MgAgZn in Imma; MACE-MPA-0 (machine-learned potential); Hill-averaged shear modulus GH 31.57 GPa; Hill-averaged Young's modulus 81.96 GPa; Poisson's ratio νH in the Hill approximation 0.298; aggregate compressional wave velocity VP 4.255 km/s; aggregate shear-wave velocity VS 2.283 km/s; θD^el 289.3 K
bismuth stannate in C2/m, under 12 GPa; r2SCAN+D3(BJ) (remark: without LO-TO splitting); highest phonon wavenumber at q = 0 (without LO–TO splitting) 722 1/cm